[r2SCAN+D4+SOC] triclinic C6H6N2O2Te (space group P-1), at 2 GPa (remark: doubtful): electron effective mass = 2.44 m_e
[r²SCAN] orthorhombic Ni3Ti3Ge2Si (space group Imm2), on the lattice of Ti3Pt3Ge2Si (remark: doubtful): electron effective mass = 1.04 m_e
[rev-vdW-DF2] berndtite (SnS2) (space group P-3m1), +3.6% shear strain between [1-100] and [11-20]: electron effective mass = 0.39 m_e
[LDA] orthorhombic Al2In3B3P8 (space group P222), +2% biaxial strain in the (010) plane (remark: doubtful): electron effective mass = 0.33 m_e
[LDA] Ga5Al3Se7S (space group P3m1): electron effective mass = 0.22 m_e
[r2SCAN+D3(BJ)] urea phase IV (CH4N2O), at 0.5 GPa (remark: doubtful): electron effective mass = 1.91 m_e
[GGA-PBEsol] tetragonal LiBaSeF (space group P4/nmm): electron effective mass = 0.61 m_e
[SCAN] MgLa2SiO6 (space group R-3): electron effective mass = 0.91 m_e
[LDA] face-centered cubic Ar, at 2 GPa: electron effective mass = 0.46 m_e [experimental value: Ar (solid, Fm-3m) at ambient pressure: electron mass = 0.5 m_e (from Wannier series of Xe impurity, impurity exciton spectra)]
[GGA-PBEsol] orthorhombic NbKO3 (space group Amm2): electron effective mass = 0.47 m_e
[HSE06] tetragonal Ni4ZrHf2As4 (space group I-42m), on the lattice of Hf2ZrNi4Sb4 (remark: doubtful): electron effective mass = 0.45 m_e
[r2SCAN+rVV10] monoclinic SnGe3Se3Te (space group Pm): electron effective mass = 0.49 m_e
[rev-vdW-DF2] Pb3CdSe4 (space group Amm2): electron effective mass = 0.13 m_e
[LDA] monoclinic C6H10S2 (space group P2_1/c), +1.5% biaxial strain in the (001) plane (remark: doubtful): electron effective mass = 0.89 m_e
[GGA-PBEsol] Zr3TiO8 (space group I-42m) (remark: doubtful): electron effective mass = 2.76 m_e
[r2SCAN+D3(BJ)] rhombohedral As2SSe2 (space group R-3m): electron effective mass = 0.15 m_e
[rSCAN] Ba2AlNbO6 (space group Fm-3m) (remark: doubtful): electron effective mass = 1.03 m_e
[TASK] Lu2CCl2 (space group R-3m), +2% uniaxial strain along [1-100], other dimensions held (remark: doubtful): electron effective mass = 0.53 m_e
[HSE06] AlN (space group Fm-3m), -3% uniaxial strain along [110], other dimensions held: electron effective mass = 0.35 m_e
[r²SCAN] InGaSSe (space group Pmn21), +2% biaxial strain in the (001) plane, other dimensions held: electron effective mass = 0.43 m_e
[HISS] monoclinic C8H8N2O2 (space group C2/c), at 4.5 GPa: electron effective mass = 1.20 m_e
[rev-vdW-DF2] monoclinic ZrHfSeO5 (space group Pm), -1% uniaxial strain along [010]: electron effective mass = 0.54 m_e
[GGA-PBEsol] triclinic InSeO3F (space group P-1): electron effective mass = 0.76 m_e
[GGA-PBEsol] tetragonal TaYO4 (space group P-4m2), on the lattice of BiTaO4 (remark: doubtful): electron effective mass = 0.71 m_e
[rVV10] triclinic CH8N4O4S (space group P-1), at 0.5 GPa (remark: doubtful): electron effective mass = 5.88 m_e
[MS0] monoclinic Pb5SSe4 (space group C2/m) (remark: doubtful): electron effective mass = 0.14 m_e
[OFR2] BaPbSc4O8 (space group F-43m): electron effective mass = 1.01 m_e
[rVV10] triclinic C4H5N3O5 (space group P-1), at 3 GPa (remark: doubtful): electron effective mass = 4.09 m_e
[r2SCAN+rVV10] monoclinic benzene (C6H6) (space group P21/c), at 4 GPa: electron effective mass = 1.04 m_e
[r²SCAN] Cd3Hg2S5 (space group Imm2), +1.5% biaxial strain in the (001) plane, other dimensions held: electron effective mass = 0.08 m_e
[LDA] BeZn3S4 (space group P-43m): electron effective mass = 0.25 m_e
[GGA-PBEsol] rhombohedral Ag6AsPS6 (space group R3): electron effective mass = 0.45 m_e